Calculated properties

[harmonic transition-state theory on optB88-vdW//rev-vdW-DF2] reaction dmap* → CH3N(CH3)CH2C(CH3)O* + H* on Ni/Si-terminated NiSi(111), dmap: 1-dimethylamino-2-propoxide (remark: the same calculation in rev-vdW-DF2 missed its lab check on barriers): log10 k_fwd (s⁻¹) at 200 °C = -1.9, log10 k_fwd (s⁻¹) at 300 °C = 0.6, log10 k_fwd (s⁻¹) at 400 °C = 2.5, log10 of the reverse reaction rate per site in s⁻¹ at unit coverages and 300 °C = -2.2
[r2SCAN+rVV10] polar orthorhombic (Pca21) HfO2, (011) film at +1% biaxial strain: density ρ = 10.436 g/cm^3, effective frequency of the polar phonons = 301 1/cm
[rev-vdW-DF2] C2H4 on clean TiN(100), non-dissociative adsorption, θ = 0.86 nm⁻² (remark: the same calculation in r2SCAN+rVV10 missed its lab check): adsorbate binding energy Eb (more negative = stronger binding) = -0.44 eV
[RPBE//rev-vdW-DF2] reaction Ru(MeCp)* + O* → Ru(cyclo[C(CH2)CHCHCHCH])* + OH* on Ru(0001) (remark: no saddle was found on the path): top of the proposed energy profile, referenced to the individually adsorbed reactants = 1.56 eV
[r2SCAN with HSE06 band edges] monoclinic ZrO2 (P21/c), substitutional boron on the oxygen site (B_O), Wyckoff position 4e, coordinated by 3 Zr and 1 O at an average distance of 2.21 Å (remark: a charge may not be stable; the host's gap may be too narrow): ε(+1/0) − Ev = 4.31 eV, Ec − ε(+1/0) = 0.90 eV, ε(0/−1) − Ev = 4.35 eV, Ec − ε(0/−1) = 0.86 eV
[DFT-r2SCAN] amorphous InGaZnO4, O atom (bonded to 1 Ga and 2 Zn; 3.76 Å from the defect) at an O vacancy (charge 0; the missing O was bonded to 3 In and 1 Ga; nearest metals In at 1.8 Å, In at 2.0 Å, In at 2.2 Å, Ga at 2.4 Å and Ga at 3.3 Å) (remark: such values missed their lab check; a learned potential made the glass): C_Q (e²qQ/h) of ¹⁷O = 4.31 MHz, EFG asymmetry parameter η = 0.56
[r2SCAN+rVV10] tetragonal (P42/nmc) HfO2 with Sr on 3.12% of the cation sites and compensating vacancies on 1.56% of the O sites, stress-free, one quasi-random Hf31SrO63 cell (remark: this method missed its lab check; the tetragonal cell is distorted, and is tetragonal only on average; the atoms moved further after the cell was relaxed, which leaves some stress): mean strain-clamped static permittivity, electronic plus ionic = 29.2, ε_min^S (static, smallest principal value) = 23.2, intermediate principal value of the clamped static dielectric tensor = 29.4, highest principal static relative permittivity at constant strain = 35.0
[rev-vdW-DF2] SiH4 adsorbed on bare W(110), coverage 0.88 per nm², intact (remark: partly dissociated, with a bond stretched by over 18%; at best metastable, as a reacted form is lower in r2SCAN+rVV10): length of the shortest adsorbate-to-surface Si-W bond = 2.52 angstrom
[r2SCAN with half a core hole] a-In-Ga-O (cation ratio In:Ga = 3:1), O atom (neighbours Ga at 1.85 Å (which has 4 O), In at 2.11 Å (6 O), In at 2.20 Å (6 O)), pristine structure from quench run 3, 1 eV line broadening, absolute energy scale set by the measured peak of ZnO (remark: such values missed their lab check; a learned potential made the glass): O K-edge onset energy (σ = 0.25 Mb) = 531.64 eV, intensity-weighted mean energy of the O K-edge absorption (528–548 eV) = 538.53 eV, energy of the 1st of 2 peaks in the oxygen K-edge X-ray absorption spectrum = 533.7 eV, O K-edge photoabsorption peak location (no. 2 of 2) = 540.5 eV
[PBEsol on HSE06 geometries] diamond cubic Si (Fd-3m), silicon-indium pair (Si_i–In_Si), charge 0, spin 1/2, about Cs symmetry, nucleus: Si with 6 Si at 2.46 to 2.80 Å and 1 In at 2.52 Å, part of the defect and with the most spin (remark: probably depends on the cell's size): spin density integrated over the atom's Voronoi cell = 0.100 electrons
[optB88-vdW//rev-vdW-DF2] cyclopentadiene adsorbed on Hf/N-terminated HfN(100) (remark: the same calculation in rev-vdW-DF2 missed its lab check on binding energies; the program warned about an electronic state): G_ads (harmonic), 10 Pa, 200 °C = -0.61 eV, G_ads (harmonic), 10 Pa, 300 °C = -0.33 eV, G_ads (harmonic), 10 Pa, 400 °C = -0.06 eV
[HSE06 on r2SCAN+rVV10 geometries] oxygen-deficient wurtzite ZnO (6.25% of O sites vacant, no charge compensation), σ = 0, Zn48O45 supercell (remark: this method missed its lab check): computed band-gap energy (counting any defect levels) = 3.08 eV